- manganese ditelluride (MnTe$_2$) (space group P6$_3$/mmc): rVV10 (remark: not the ground state) net magnetic moment 1.01 μB per atom
- CeNaS$_2$ (space group R-3m): AM05 net magnetic moment 0.25 μB per atom
- CsCl-type cobalt monosilicide, ε$_{biax}$ = -1.5% in the (001) plane: WC net magnetic moment 0.24 μB per atom
- CoRh$_5$ (space group P4/mmm), 1.5 GPa: DFT (r2SCAN) (remark: doubtful) net magnetic moment 0.00 μB per atom
- PtCo$_5$ (space group Cmmm): hybrid DFT (HSE06) net magnetic moment 1.71 μB per atom
- Au$_5$Cr (space group Cmmm), ε$_{biax}$ = -1.5% in the (001) plane: DFT (PBEsol) net magnetic moment 0.00 μB per atom
- AgCuSe$_4$O$_{10}$ (space group P-1): vdW-DF-C09 net magnetic moment 0.00 μB per atom
- Co$_4$Ti$_4$YDy (space group Cmmm): DFT (r2SCAN) net magnetic moment 0.16 μB per atom